| Formula | Case | Functional | Remark | Result |
|---|---|---|---|---|
| thermal ALD of Ni2Si on Ni-terminated δ-Ni2Si(100) (axes b < a < c) from NiCp(NO), then SiH4, then H2 | doses: 10 Pa for 2 s then 100 Pa for 10 s then 100 Pa for 10 s, with 5 s purges | a mean-field microkinetic model on r2SCAN+rVV10//rev-vdW-DF2 (worse than guessing on published processes) | this model missed its lab check; the precursor already loosens a ligand as it lands; the model has no sink for the precursor's carbon, so any that stays limits growth; saturation is unsure, as dense layers rebuild the surface; self-limited growth, off the film's composition | net Ni loading per cycle at T = 400 °C 6.6 atoms/nm²; net Si loading per cycle at T = 400 °C 13 atoms/nm² |
| NiSi2 deposition on silicon-terminated NiSi2(111) by thermal ALD with alternating pulses of Ni[MeC(NMe)2]2 (first) and SiH2Cl2 | doses: 10 Pa for 2 s then 100 Pa for 10 s, with 5 s purges, Me-amd: N,N'-dimethylacetamidinate | a mean-field microkinetic model on optB88-vdW//rev-vdW-DF2 (worse than guessing on published processes) | this model missed its lab check; growth from the precursor alone may be false; the precursor already loosens a ligand as it lands; the model has no sink for the precursor's carbon, so any that stays limits growth; saturation is unsure, as dense layers rebuild the surface; no growth of NiSi2, with solid C favoured; that may be false, as this functional puts deposition too far uphill; not yet steady | net Ni loading per cycle at T = 200 °C 0.0066 atoms/nm²; net Si loading per cycle at T = 200 °C 0.00 atoms/nm² |
| thermal ALD of NiSi on Ni/Si-terminated NiSi(111) from Ni(iPr-dad)2, then SiH2Cl2 | doses: 10 Pa for 2 s then 100 Pa for 10 s, with 5 s purges, iPr-dad: 1,4-diisopropyl-1,4-diazabutadiene | a mean-field microkinetic model on optB88-vdW//rev-vdW-DF2 (worse than guessing on published processes) | this model missed its lab check; growth from the precursor alone may be false; the model has no sink for the precursor's carbon, so any that stays limits growth; some by-products' volatility is assumed; no growth of NiSi, with solid C favoured; that may be false, as this functional puts deposition too far uphill | net Ni loading per cycle at T = 200 °C 0.00 atoms/nm²; net Si loading per cycle at T = 200 °C 0.00 atoms/nm²; net Ni loading per cycle at T = 400 °C 0.066 atoms/nm²; net Si loading per cycle at T = 400 °C 0.065 atoms/nm² |